Calculated properties

Task: estimate the r2SCAN meta-GGA result for Li4CuZnO4 (Pmm2).
Answer: average volume per atom 9.5 Å³ per atom

Task: estimate the DFT (PBE) result for UMgSn (I4/mmm).
Answer: largest atom-resolved magnetic moment 2.58 μB, saturation magnetization 0.00 T, modulus of the electron spin polarization P(E_F) 0.0 % and E(lowest non-FM order) − E(FM) -30 meV per magnetic atom